When SbAs₃Se₆ [No. 11] is calculated with r2SCAN+rVV10, the electric field gradient (EFG) V_zz at antimony nuclei is -13.5 ×10²¹ V/m², the η_Q(Sb) is 0.53, the magnitude of e²qQ/h at the Sb site is 177 MHz and the highest zero-field quadrupole resonance frequency of the Sb nuclei is 50.6 MHz.
When TlCr₂Br₆ [No. 162] is calculated with r2SCAN+U+rVV10, the electric field gradient (EFG) V_zz at bromine nuclei is -22.8 ×10²¹ V/m², the η_Q(Br) is 0.22, the magnitude of e²qQ/h at the Br site is 170 MHz and the highest zero-field quadrupole resonance frequency of the Br nuclei is 85.8 MHz.
We ran r2SCAN on Sc2Mn4Fe3C3 [C2/c] and found that its formation energy from the elements is -0.2 eV/atom.
When Ni₂AuAl [No. 123] is calculated with r2SCAN, the unscreened Drude plasma energy is 5.45 eV, the lowest volume plasmon energy E_p is 13.23 eV, the plasmonic FOM (−Re ε/Im ε) at 633 nm is 0.60, the opaque-surface solar absorptance α_sol is 35 %, the visible light transmission (VLT) through a 10 nm film is 32 % and the spectral width of the hyperbolic regime is 0.00 eV.
When Sr₆AsP₂N [No. 14] is calculated with r2SCAN+rVV10, the electric field gradient (EFG) V_zz at nitrogen nuclei is 1.44 ×10²¹ V/m², the η_Q(N) is 0.77, the magnitude of e²qQ/h at the N site is 0.711 MHz and the highest zero-field quadrupole resonance frequency of the N nuclei is 0.670 MHz.
When H₂SO₅ [No. 61] is calculated with r2SCAN+rVV10, the average volume per atom is 10 Å^3/atom.
We ran r2SCAN+U on MoP2O7 [C2] and found that its minimum P–O interatomic distance is 1.51 Å and its minimum Mo–O interatomic distance is 1.99 Å.
We ran r2SCAN on Mg₂Pd₈As [No. 123] and found that its calculated E_gap is 0.0 eV.
We ran r2SCAN on Y₂SiSe [No. 141] and found that its Im ε_inter at ħω = 3 eV is 9.5 and its Im ε_inter at ħω = 5 eV is 7.5.
We ran r2SCAN+rVV10 on Y₆InTe₅ [No. 12] and found that its formation energy from the elements is -1.4 eV/atom.
We ran r2SCAN on Pd₂CrSe₄ [No. 91] and found that its modulus of rigidity is 20.7 GPa, its Young's modulus E is 57.6 GPa, its lateral contraction ratio ν is 0.39, its theoretical density is 6.64 g/cm3, its bulk modulus B is 88.8 GPa and its A_U is 0.03.
When Rb3Sc3US8 [R-3m] is calculated with r2SCAN+rVV10, the minimum Sc–S interatomic distance is 2.61 Å, the minimum U–S interatomic distance is 2.70 Å and the minimum Rb–S interatomic distance is 3.29 Å.